Simulation summary

crystal & symmetry & case & functional & maximum site-projected spin moment [μ_B] \\
\hline
orthorhombic Na3PuO4 & Fmmm & - & PBEsol & 2.619 \\
orthorhombic V2TiMoO8 & Cmm2 & - & HSE06 & 1.473 \\
orthorhombic Al2VO5 & Cmcm & (001) facet, 4.8 Å thick film & r2SCAN+D3(BJ)-ATM & 0.774 \\
hexagonal Y3CoAlS7 & P6_3 & - & PBEsol & 0.772 \\